Simulation summary

Within rev-vdW-DF2, KLiTlTaSe4 (I222) is found to have a cell volume per atom of 27.4 Å³ per atom.

Be4Te3O (P-43m, #215) was studied in GFN1-xTB (tight binding), where its longitudinal acoustic velocity (polycrystalline average) equals 5.458 km/s, its polycrystalline transverse sound velocity equals 3.235 km/s and its elastic Debye temperature θ_D equals 407.0 K.

Within PET-MAD-S 1.6 (machine-learned potential), Tl3Ag3Te5Se (Cm, #8) is found to have a bulk modulus of 44 GPa.

GaAl4As4Bi (I-4m2, #119) was studied in r²SCAN, where its harmonic average of the effective mass of holes over crystal directions equals 0.332 m0.

Within PBEsol, AuCa2N (R-3m, #166) is found to have a bulk modulus of 62 GPa.

Mg4MnSe2Te3 (Imm2) (on the lattice of Cd4MnSe2Te3) was studied in HSE06, where its calculated energy gap equals 2.28 eV.

Within r²SCAN, SnSi2 (C2/m, #12) is found to have a cell volume per atom of 24.5 Å³ per atom.

CaSr2Se3 (P-3m1, #164) was studied in HSE06, where its conduction-band effective mass equals 0.38 m0.

Within PBEsol, NbW3MoC5 (P3m1) is found to have a C33 of 902.9 GPa, a C44 of 244.3 GPa, a Voigt-Reuss-Hill Poisson ratio ν_VRH of 0.237, a longitudinal acoustic velocity (polycrystalline average) of 7.365 km/s, a polycrystalline transverse sound velocity of 4.324 km/s and an elastic Debye temperature θ_D of 652.8 K.

Within PET-MAD-S 1.6 (machine-learned potential), Ba2Sb (I4/mmm, #139) is found to have a lowest optical-branch frequency at the BZ center (negative for an imaginary mode) of 47.54 cm⁻¹.

β-gallium monosulfide (P63/mmc, #194) (sheared by +3.38% between the [1-100] and [11-20] axes) was studied in PET-OMat-S+D3(BJ) (machine-learned potential) (remark: without LO-TO splitting), where its maximum zone-center phonon frequency (no LO-TO splitting) equals 357 cm⁻¹. As measured, unstrained GaS (β, P63/mmc) has a highest zone-centre phonon of 360.7 cm⁻¹ (298 K, A1g mode, Raman).

Within r²SCAN, LaHfGe (Fmmm) is found to have a N(E) within ~0.4 eV of E_F of 1.140 states/eV per atom and a highest Γ-point phonon frequency of the simulation cell of 179.9 cm⁻¹.